* a-ZrF4, reaction ZrH2* + 2 F* → Zr vacancy + ZrH2F2(g) at a top Zr atom (originally bonded to 6 F), A = 1.39 nm² per surface cell: r2SCAN+rVV10 (remark: not checked against measurements; one site of one small amorphous model) energy required for desorption of the etch product 3.43 eV